Computed values

- reidite (O4SiZr): PBEsol static k value 15.8; vs experimental value: O4SiZr (tetragonal, I41/amd): static permittivity = 12
- KCu3Se2 (P-3m1): PBEsol static k value 8.6
- rhombohedral GeIn2O6Zn (R3): r2SCAN+D3(BJ) static k value 14.2
- tetragonal LuNbO4 (P4/nbm): r2SCAN+D3(BJ)-ATM static k value 22.0; vs experimental value: LuNbO4 (C2/c): static permittivity = 17.4 (ceramic, microwave frequency (GHz))
- trigonal BeSe6Zn5 (P3m1): PBEsol static k value 9.6
- ZrGeO4 (Cmmm), +1.5% biaxial strain in the (001) plane: r²SCAN static k value 24.9
- cubic Ca6HfSe8 (Fm-3m): PBEsol static k value 13.0
- Ca3S2BrCl (Cm): r²SCAN static k value 7.6
- triclinic MoNb2O8 (P1), under biaxial strain of +0.8% in the (001) plane: r²SCAN static k value 20.7
- CsAlF4 (P4/mmm): r2SCAN+D4 static k value 6.3
- SrAlSiN3 (P21): PBEsol static k value 12.8
- monoclinic Br4HfI2Rb2 (C2/m), +2.4% uniaxial strain parallel to [010]: r²SCAN static k value 7.5
- In2Sc3N5 (R3m), on the lattice of Ga2Sc3N5: PBEsol static k value 11.3
- BaSr2CaSe4 (Cmmm), +0.75% biaxial strain in the (010) plane: r²SCAN static k value 11.5
- rhombohedral AlBGa2P4 (R3m), -2.25% equibiaxial strain in (11-20), other strain components zero: r²SCAN (remark: doubtful) static k value 10.4
- Mg3ZnSTe3 (Pmm2): PBEsol static k value 8.7
- monoclinic ClN3Pb (P21/m): PBEsol static k value 35.5
- monoclinic Ag2Al2SSe2Te (C2), under biaxial strain of +1% in the (001) plane: PBEsol (remark: doubtful) static k value 10.0
- cubic CdLiPtTa (F-43m): PBEsol (remark: doubtful) static k value 31.6
- AuSiAs (R3m), +3% uniaxial strain along [11-20]: r²SCAN static k value 11.6
- MgTe (P42/mnm), at 0.5 GPa: LDA static k value 7.5; vs experimental value: MgTe (β, wurtzite, P63mc) at ambient pressure: static permittivity = 6.1
- tetragonal K3O4V (I-42m), under biaxial strain of +1% in the (001) plane: PBEsol static k value 6.6
- trigonal NaS2Sc (P-3m1): PBEsol static k value 15.9
- hexagonal CaCdHP (P63mc): r²SCAN static k value 14.5